DFT results

Crystal	Symmetry	Method	Result
C5H12ClNO2	P21	r2SCAN+rVV10	nearest neighbours (H–O) 1.00 Å; nearest neighbours (H–N) 1.03 Å; nearest neighbours (C–H) 1.09 Å; nearest neighbours (C–O) 1.22 Å; nearest neighbours (H–Cl) 1.97 Å
Sr2HoCu2GaO7	Ima2	r²SCAN	nearest neighbours (Ga–O) 1.83 Å; nearest neighbours (Cu–O) 1.91 Å; nearest neighbours (Ho–O) 2.34 Å; nearest neighbours (Sr–O) 2.45 Å
C14H15BrO	P21	r2SCAN+rVV10	nearest neighbours (C–H) 1.08 Å; nearest neighbours (C–O) 1.23 Å; nearest neighbours (C–C) 1.34 Å; nearest neighbours (C–Br) 1.90 Å
F11SrTa2	Ibam	r²SCAN	nearest neighbours (Ta–F) 1.94 Å; nearest neighbours (Sr–F) 2.47 Å
H2MnNpO6	P-1	r²SCAN	nearest neighbours (O–H) 0.97 Å; nearest neighbours (Np–O) 1.84 Å; nearest neighbours (Mn–O) 1.89 Å
Ac2IrMgO6	P21/c	r²SCAN	nearest neighbours (Ir–O) 1.99 Å; nearest neighbours (Mg–O) 2.03 Å; nearest neighbours (Ac–O) 2.55 Å
Al2BiSc5	I4/mcm	r²SCAN	nearest neighbours (Sc–Al) 2.84 Å; nearest neighbours (Sc–Bi) 3.01 Å
MgSi2	R-3m	r²SCAN	nearest neighbours (Si–Si) 2.38 Å; nearest neighbours (Mg–Si) 2.86 Å